DFT results

When Tl on Ga's site in amorphous InGaZnO4 is calculated with HSE06 (remark: this method missed its lab check; a learned potential made the glass), the trap level σ over sites (vertical transition +1 → 0, energies from E_v) is 0.14 eV, the trap level σ over sites (vertical transition -1 → 0, energies from E_v) is 0.28 eV and the trap level σ over sites (vertical transition -2 → -1, energies from E_v) is 0.30 eV.

We ran r²SCAN on amorphous Nb0.3Cu0.2Ni0.2Ti0.15Zr0.15 (remark: a learned potential made the glass; this method failed its lab check) and found that its thermal conductivity (electron + phonon) at 100 K is 2.17 W/(m K), its thermal conductivity (electron + phonon) at 150 K is 3.06 W/(m K), its thermal conductivity (electron + phonon) at 200 K is 3.90 W/(m K), its thermal conductivity (electron + phonon) at 250 K is 4.72 W/(m K), its thermal conductivity (electron + phonon) at 400 K is 7.18 W/(m K) and its thermal conductivity (electron + phonon) at 500 K is 8.86 W/(m K).